DFT results

Crystal	Space group	System	Theory	ΔE_RPBE vs. competing-phase mixture [meV per atom]
Co3In2O8	C2/m, no. 12	compare: mixture	RPBE against the same mixture relaxed again	0.0
Si3Y4	I-43d, no. 220	compare: mixture	RPBE against the same mixture relaxed again	22
Rh4Sb3SnTi4	P-43m, no. 215	compare: mixture	RPBE against the same mixture relaxed again	19
OSc6Zr2	C2/m, no. 12	compare: mixture	RPBE against the same mixture relaxed again	57
LiPt7	Fm-3m, no. 225	compare: mixture	RPBE against the same mixture relaxed again	-33
Mg3Hg2Se5	I-4m2	compare: mixture	RPBE against the same mixture relaxed again	-3
Ti8GeSi7	P-1	compare: mixture	RPBE against the same mixture relaxed again	8
Zr3GeN	Cmcm	compare: mixture	RPBE against the same mixture relaxed again	-44
AsTe2Ti2	R-3m, no. 166	compare: mixture	RPBE against the same mixture relaxed again	-6
AlAu2Sc	Fm-3m, no. 225	compare: mixture	RPBE against the same mixture relaxed again	5
CaPdSi	P21/c	compare: mixture	RPBE against the same mixture relaxed again	4
CLaZn	C2/m, no. 12	compare: mixture	RPBE against the same mixture relaxed again	26